HSE06 predicts that tetragonal ZnMn₂O₄ (zinc manganite) [I4₁/a] has a calculated energy gap of 2.5 eV. Experiment gives ZnMn2O4 (spinel, I41/amd) a band gap of 1.7 eV (p-type). r2SCAN gives cubic V₃NiAl₂C [Fd-3m] a calculated energy gap of 0.0 eV. HSE06 gives C6S4I4 [P-1] a calculated energy gap of 1.9 eV. HSE06 predicts that orthorhombic Ba₄Sb₄Se₁₁ [Pnnm] has a calculated energy gap of 1.7 eV. HSE06 gives hexagonal CoNb₃Se₆ [P6₃22] a calculated energy gap of 0.0 eV. r2SCAN gives half-Heusler MnCoSb a calculated energy gap of 0.0 eV. HSE06 predicts that tetragonal CsRbCdCl₄ [I4mm] has a calculated energy gap of 4.6 eV. HSE06 gives rhombohedral Ag₆TcF₁₂ [R-3] a calculated energy gap of 0.0 eV.